Calculated properties

formula	system	method	remark	TS energy w.r.t. neutral passivated site + h⁺ at E<sub>VBM</sub>(InAs) [eV]
DB_In (back bonds to 2 As + 1 O) near the Al<sub>2</sub>O<sub>3</sub>/InAs interface on the In-terminated (001) face of InAs	0.7 Å into the InAs from interface 2, the lower cation-terminated (001) face of InAs against Al2O3, total charge +1, reaction: In-H → bare In + H in a nearby bond	HISS	one path at one site in one model; may include a change elsewhere in the stack; not checked against measurements	0.69